Formula; Symmetry; Method; Result
Ca2InSbO6; P21/c; r2SCAN; "frequency of the strongest IR mode 398 cm^-1; IR intensity of the most intense mode 991 km/mol; sum of IR intensities 7208 km/mol; highest LO frequency of the IR-active modes 726 cm^-1"
In2IrSm; Cmcm, no. 63; r2SCAN; "total e–ph coupling constant 0.49; partial λ of the lowest three phonon branches relative to λ_tot 29 %; superconducting transition temperature neglecting 4f magnetic moments 0.63 K; Tc (anisotropic gap, no 4f moments) 0.71 K; McMillan Tc neglecting 4f magnetic moments 0.73 K; Allen-Dynes superconducting critical temperature in the absence of 4f moments 0.74 K"
Bi2TeSe2; R3m; r²SCAN+rVV10; "average phonon frequency of the Bi atoms 72 cm^-1; average phonon frequency of the Te atoms 99 cm^-1; average phonon frequency of the Se atoms 114 cm^-1"
AlMgLa3Se7; P6_3, no. 173; r²SCAN+rVV10 and r²SCAN; "electron polaron coupling constant α 1.83; e⁻ polaron binding energy 47 meV; electron polaron mass 1.2 m_e; Fröhlich polaron coupling constant for holes 1.79; E_bind of the hole polaron 46 meV; polaronic hole mass 1.4 m_e"